Calculated properties

Q: What does r²SCAN on r²SCAN+rVV10 geometries give for an unsupported 6-cation-layer (001) slab cleaved from ferroelectric o-ZrO<sub>2</sub> (Pca21) (polarization along c, 1×2 cell, OH⁻-capped positive face and H⁺-capped negative face with 2 of each per cell, 1 Al replacing Zr and 1 F replacing O per 53 Å² cell, dopants in the outermost cation layer of the H⁺-capped face) (remark: not checked against measurements)?
A: The solution energy per aluminium atom from corundum and HF, releasing monoclinic ZrO<sub>2</sub> and H<sub>2</sub>O is -1.386 eV per Al.